Simulation summary

With r2SCAN, we obtain for the O$_{\mathrm{i}}$–N$_{\mathrm{Ge}}$ complex in Ge (at the measured lattice, charge +1, Cs symmetry, atom: the defect's O, with 2 Ge as neighbours) a highest single-atom vibrational wavenumber with all other atoms frozen of 810 cm-1, a second-highest vibrational wavenumber from the single-atom partial Hessian (all other atoms frozen) of 339 cm-1 and a ν̃_E (softest axis, all other atoms fixed) of 122 cm-1. Calculations on the C$_{\mathrm{N}}$–C$_{\mathrm{B}}$ complex in h-BN (at the measured lattice, charge 0, C2v symmetry, atom: one of the defect's two C, with 1 C and 2 N as neighbours) with r2SCAN yield a highest single-atom vibrational wavenumber with all other atoms frozen of 1254 cm-1, a second-highest vibrational wavenumber from the single-atom partial Hessian (all other atoms frozen) of 1094 cm-1 and a ν̃_E (softest axis, all other atoms fixed) of 657 cm-1.